Simulation summary

* low-density non-crystalline InGaZnO4 (mass density 5.24 g/cm³), O atom (neighbours Ga at 1.81 Å (which has 4 O), Zn at 1.87 Å (3 O), Zn at 1.98 Å (4 O)), melt-quench model no. 6, without defects: r²SCAN (remark: not checked against measurements; a learned potential made the glass) O 1s BE shift (initial state only) vs. mean O BE of the defect-free film 0.05 eV